## GaN, layered hexagonal, buckling suppressed by constraint, Lu dopant on 16.7% of cation sites, clamped to the wurtzite phase's (0001) plane at -1% biaxial strain, one quasi-random Ga40Lu8N48 cell
LDA results
remark: the same calculation in HSE06 missed its lab check
computed band gap (counting any defect levels): 2.01 eV

## Hf0.5Zr0.5O2:Mg (Pca2₁, 3.12% cation-site substitution, 1.56% of O sites vacant for charge balance), (001) film at -3% biaxial strain, one quasi-random Zr16Hf15MgO63 cell, lowest unconstrained path found for polarization reversal in 32 formula units
HSE06 on r2SCAN+rVV10 geometries results
computed band gap (at the transition state): 5.34 eV

## polar orthorhombic (Pca21) ZrO2 with La on 3.12% of the cation sites, Al on 3.12% of the cation sites and compensating vacancies on 1.56% of the O sites, stress-free, one quasi-random Zr30LaAlO63 cell, uniform polarization reversal through the tetragonal structure
HSE06 on r2SCAN+rVV10 geometries results
computed band gap (at the transition state): 5.07 eV

## Mg/Hf co-doped zinc-blende Al0.67Sc0.33N (2.08% Mg and 2.08% Hf, as fractions of cation sites), stress-free, one quasi-random Al30Sc16HfMgN48 cell
r2SCAN+rVV10 results
remark: the same calculation in HSE06 missed its lab check
computed band gap (counting any defect levels): 2.99 eV